aqueous cleavage of the Si-Si bond of Si(OH)3-SiH2PH2 (a cluster model of phosphorus-doped silicon) by HF, 3 extra explicit H2O, [etchant] = 1 M, associative pathway
functional: DLPNO-CCSD(T)/CBS//B3LYP-D4 plus ωB97M-V/SMD solvation
remark: this method missed its lab check
G(product complex) − G(separated reactants) at 25 °C: -110.7 kJ/mol

NH2O⁻ etching of the Si–Sb bond of SiH2(OH)–SbH2 in water, a cluster representation of antimony-doped silicon, 3 extra explicit H2O, [etchant] = 1 M, associative pathway
functional: DLPNO-CCSD(T)/CBS//B3LYP-D4 plus ωB97M-V/SMD solvation
remark: this method missed its lab check
G(product complex) − G(separated reactants) at 25 °C: -81.0 kJ/mol

Ge–O bond cleavage in GeCl(OH)2-OGeH3 (a cluster model of GeO2) by H3PO4 in aqueous solution, 3 extra explicit H2O, [etchant] = 1 M, associative pathway
functional: ωB97M-V/C-PCM//B3LYP-D4
remark: this method missed its lab check
G(product complex) − G(separated reactants) at 25 °C: 25.6 kJ/mol

the aqueous cleavage of the Si-N bond of SiCl(OH)2-NHSiH3 (a cluster model of nitride with leftover Cl) by F⁻, 3 further explicit waters, etchant at 1 mol/L, associative path
functional: ωB97M-V/C-PCM//B3LYP-D4
remark: this method missed its lab check
G(product complex) − G(separated reactants) at 25 °C: -46.1 kJ/mol

Si-N bond breaking by aqueous N(CH3)4⁺/OH⁻ etchant in the Si nitride model cluster Si(NH2)(OH)2-NH2, 3 additional explicit water molecules, 1 M preassociated etchant, associative pathway
functional: ωB97M-V/C-PCM//B3LYP-D4
remark: this method missed its lab check
G(product complex) − G(separated reactants) at 25 °C: -57.8 kJ/mol

aqueous cleavage of the Si-O bond of Si(OH)2-O in the ring Si(OH)2O(Si(OH)2O)3 (a cluster model of SiO2) by water (helped by H3PO4), 3 extra explicit H2O, [etchant] = 1 M, associative pathway
functional: PBE0-D3(BJ)/SMD//B3LYP-D4
remark: this method missed its lab check
G(product complex) − G(separated reactants) at 25 °C: 3.8 kJ/mol

the aqueous cleavage of the Ge-O bond of Ge(OGeH3)(OH)2-OGeH3 (a cluster model of GeO2) by H2O2 (keeping its O-O bond), 3 further explicit waters, etchant at 1 mol/L, associative path
functional: ωB97M-V/SMD//B3LYP-D4
remark: this method missed its lab check
G(product complex) − G(separated reactants) at 25 °C: 34.7 kJ/mol

the aqueous cleavage of the Sc-O bond of Sc(OH)2(H2O)-OSc(OH)2(H2O) (a cluster model of Sc2O3) by OH⁻, 3 further explicit waters, etchant at 1 mol/L, hydrolysis
functional: PBE0-D3(BJ)/SMD//B3LYP-D4
remark: this method missed its lab check; includes the metal's uptake of water; the metal may hold too few waters; forms with a further bridge, which can be much lower, were left out
G(product complex) − G(separated reactants) at 25 °C: -44.1 kJ/mol

the aqueous cleavage of the Al-P bond of AlCl2(H2O)-PH2 (a cluster model of AlP) by HBr, 3 further explicit waters, etchant at 1 mol/L, its parts already together, a path on which the metal first binds the new group
functional: r²SCAN-D4/SMD//B3LYP-D4
remark: this method missed its lab check; includes the metal's uptake of water; the metal may hold too few waters
G(product complex) − G(separated reactants) at 25 °C: -71.9 kJ/mol

acid hydrolysis of the Si–O bond in the SiO2 cluster model Si(OH)F2-OSiH3 by aqueous H3O⁺, +1 explicit H2O, [etchant] = 1 M, associative route
functional: DLPNO-CCSD(T)/CBS//B3LYP-D4 plus ωB97M-V/SMD solvation
remark: this method missed its lab check; with so few waters the separated reactants lie too high, so the etchant seems too reactive
G(product complex) − G(separated reactants) at 25 °C: 49.8 kJ/mol

Si–O bond cleavage in Si(OH)2F-OSiH3 (a cluster model of SiO2) by HF in aqueous solution, 2 extra explicit H2O, [etchant] = 1 M, associative pathway
functional: PBE0-D3(BJ)/SMD//B3LYP-D4
remark: this method missed its lab check
G(product complex) − G(separated reactants) at 25 °C: 10.6 kJ/mol

aqueous HF cleavage of the B-N bond of the B(NH2)2-NHB(NH2)2 cluster, a model of boron nitride, 3 extra explicit H2O, [etchant] = 1 M, associative pathway
functional: PBE0-D3(BJ)/SMD//B3LYP-D4
remark: this method missed its lab check
G(product complex) − G(separated reactants) at 25 °C: -48.5 kJ/mol

Si-O bond breaking by F⁻(aq) in SiO2 modeled as a Si(OSiH3)F2-OSiH3 cluster, 2 extra explicit H2O, [etchant] = 1 M, associative pathway
functional: ωB97M-V/C-PCM//B3LYP-D4
remark: this method missed its lab check
G(product complex) − G(separated reactants) at 25 °C: -17.1 kJ/mol

aqueous cleavage of the Si-O bond of Si(CH3)(OCH3)(CH2OC(O)(C(CH3)(=CH2)))-OCH3 by acid hydrolysis with H3O⁺, 3 extra explicit H2O, [etchant] = 1 M, associative pathway
functional: ωB97M-V/C-PCM//B3LYP-D4
remark: this method missed its lab check
G(product complex) − G(separated reactants) at 25 °C: 24.1 kJ/mol

the aqueous cleavage of the Si-Si bond of SiH2-SiH2 in the ring SiH2(SiH2)5 (a cluster model of amorphous silicon) by F⁻, 3 further explicit waters, etchant at 1 mol/L, associative path
functional: ωB97M-V/SMD//B3LYP-D4
remark: this method missed its lab check
G(product complex) − G(separated reactants) at 25 °C: -29.4 kJ/mol